MACE-MPA-0 (machine-learned potential) gives Ca4Ag2Ga (R-3m) a formation energy per atom of -0.30 eV per atom. PBEsol predicts that tetragonal Ir2PtAl2Co (I4/mmm) has a formation energy per atom of -0.57 eV per atom. r²SCAN+D3(BJ) predicts that VMoRu (P4/nmm) has a formation energy per atom of -0.14 eV per atom. OFR2 gives BeZnHg3Te5 (P1) (remark: doubtful: it includes the strain energy of another functional's geometry) a formation energy per atom of -0.27 eV per atom. BEEF-vdW predicts that Sc6IrCo5 (Cmmm) (remark: doubtful: it includes the strain energy of another functional's geometry) has a formation energy per atom of -0.49 eV per atom. OFR2 gives tetragonal Mg7ScRh2Ag6 (I4mm) (remark: doubtful: it includes the strain energy of another functional's geometry) a formation energy per atom of -0.32 eV per atom. HSE06 predicts that orthorhombic NaLiRa2Ag2As4 (C222) has a formation energy per atom of -0.68 eV per atom. r2SCAN gives monoclinic Hf6Ta2Si2GeC (C2) a formation energy per atom of -0.52 eV per atom. rev-vdW-DF2 predicts that tetragonal TaPt2 (I4/mmm) (remark: doubtful: it includes the strain energy of another functional's geometry) has a formation energy per atom of -0.75 eV per atom. SevenNet-0 (machine-learned potential) predicts that tetragonal Hf4InSn (P4/mcc) has a formation energy per atom of -0.14 eV per atom. PBEsol+D3 gives orthorhombic RbLiBr2 (Immm) (remark: doubtful: it includes the strain energy of another functional's geometry) a formation energy per atom of -1.88 eV per atom. optB86b-vdW gives ilmenite-type calcium stannate (remark: doubtful: it includes the strain energy of another functional's geometry) a formation energy per atom of -2.49 eV per atom. PBEsol predicts that tetragonal Sc4Mn4PbSi3 (I4mm) has a formation energy per atom of -0.47 eV per atom. r²SCAN+SOC gives orthorhombic LaPdSn2 (Cmcm) (remark: doubtful: it includes the strain energy of another functional's geometry) a formation energy per atom of -0.85 eV per atom. r²SCAN+SOC predicts that monoclinic Cu5Sb (C2/m) (remark: doubtful: it includes the strain energy of another functional's geometry) has a formation energy per atom of 0.09 eV per atom. LDA predicts that cubic HfNiGe (F-43m) (remark: doubtful: it includes the strain energy of another functional's geometry) has a formation energy per atom of -0.83 eV per atom.